Calculated properties

Formula	Space group	Theory	Mean electron mass [m_e]
BaSr2CaSn2Ti2O12	R3m	PBEsol	1.28